Simulation summary

## FeMn3Cl8 (space group C2/m)
r2SCAN+U+rVV10 results
total magnetic moment per atom: 0.00 Bohr magnetons per atom

## In2AuHf (space group P4/mmm)
DFT-r2SCAN results
In quadrupolar coupling magnitude: 295 MHz
highest nuclear quadrupole resonance frequency of indium: 49.1 MHz

## Ni2KS2 (space group I4/mmm)
DFT-r2SCAN results
intensity reflection coefficient at 450 nm: 45 %
intensity reflection coefficient at 550 nm: 31 %
intensity reflection coefficient at 633 nm: 25 %
intensity reflection coefficient at 650 nm: 25 %

## Th2O(AsO3)(AsO4) (space group Cm)
DFT-r2SCAN results
electron effective mass me* along the a direction: 2.4 m₀
electron mass parallel to the b-axis: 3.4 m₀
me* (⊥ ab): 3.8 m₀

## VHfSr2O6 (space group C2/m)
r2SCAN+U results
E above hull: 22 meV/atom
theoretical density: 6.61 g/cm3
energy of formation including the spin-orbit interaction: -3.323 eV/atom

## PdZr2Hf (space group P4/mmm)
DFT-r2SCAN results
EFG tensor eigenvalue Vzz for Hf: 17.4 ×10²¹ V/m²
EFG asymmetry parameter η at the Hf site: 0.00
Hf quadrupolar coupling magnitude: 1419 MHz
highest nuclear quadrupole resonance frequency of hafnium: 304 MHz
EFG tensor eigenvalue Vzz for Zr: 0.69 ×10²¹ V/m²
EFG asymmetry parameter η at the Zr site: 0.00

## C10H8AgCuN5O8 (space group P-1)
r2SCAN+rVV10 results
nearest-neighbour O–H distance: 0.98 Å
nearest-neighbour C–H distance: 1.08 Å
nearest-neighbour C–O distance: 1.23 Å
nearest-neighbour O–N distance: 1.25 Å
nearest-neighbour C–N distance: 1.33 Å
nearest-neighbour Cu–O distance: 1.94 Å

## Y2NiRh3Ge4 (space group P-4m2)
DFT-r2SCAN results
nearest-neighbour Rh–Ge distance: 2.41 Å
nearest-neighbour Ni–Ge distance: 2.44 Å
nearest-neighbour Y–Rh distance: 3.15 Å

## HfMgTeO6 (space group P-31c)
DFT-r2SCAN results
Hf quadrupolar coupling magnitude: 2008 MHz
highest nuclear quadrupole resonance frequency of hafnium: 430 MHz
EFG tensor eigenvalue Vzz for Te: 2.23 ×10²¹ V/m²
EFG asymmetry parameter η at the Te site: 0.00
EFG tensor eigenvalue Vzz for O: 10.6 ×10²¹ V/m²
EFG asymmetry parameter η at the O site: 0.42

## Pt5Cr (space group P-62m)
DFT-r2SCAN results
plasma frequency ωp: 4.83 eV
rms Fermi velocity ⟨v_F²⟩^(1/2): 3.42 ×10⁵ m/s
product of electrical resistivity ρ and carrier mean free path λ: 8.13 ×10⁻¹⁶ Ω m²
lowest plasma frequency ωp: 3.71 eV
maximum plasma frequency: 5.30 eV
resistivity scaling figure of merit ρλ for the best axis: 7.07 ×10⁻¹⁶ Ω m²

## LaCaSr2 (space group P4mm)
DFT-r2SCAN results
Fermi-level DOS projected onto Sr 4d orbitals (per eV per Sr atom): 0.41
Fermi-level DOS projected onto Ca 3d orbitals (per eV per Ca atom): 0.37
Fermi-level DOS projected onto La 5d orbitals (per eV per La atom): 1.26
Fermi-level DOS projected onto La 4f orbitals (per eV per La atom): 0.071

## Ni6FeGe (space group P4/mmm)
DFT-r2SCAN results
site-resolved magnetic moment (Fe): 3.23 Bohr magnetons